{"compound": "Ge(100)-(2×1), with one OH and one H on each dimer, and every OH on the same side of the row", "system": "band of the Ge-H stretch of GeH bonded to three Ge (one mode per cell) at the reacting site before the step O-H* + Hf(NMe2)4 → O-Hf(NMe2)3* + HNMe2, 1.3 nm² cell", "method": "r2SCAN+rVV10", "remark": "not checked against measurements; this method's intensities are noisy on Si and Ge, and weak ones by twofold or more", "infrared intensity (per cell, field normal to the surface) [km/mol]": 22}